Calculated properties

Compound	System	Theory	Remark	Quadrupole coupling C_Q of ⁷¹Ga [MHz]	Field-gradient asymmetry η
a-In–Ga–Zn–O with cation ratio In:Ga:Zn = 1:4:1	Ga atom (with a share of the trapped electrons; neighbours O at 1.91, 1.94, 1.96 and 2.17 Å; nearest metal Ga at 2.96 Å; 1.65 Å from the defect) at an O vacancy (charge 0; the missing O was bonded to 3 Ga; nearest metals Ga at 1.5 Å, Ga at 1.7 Å, Ga at 2.3 Å, Ga at 3.1 Å and Zn at 3.1 Å)	r2SCAN meta-GGA	such values missed their lab check; a learned potential made the glass	-9.9	0.31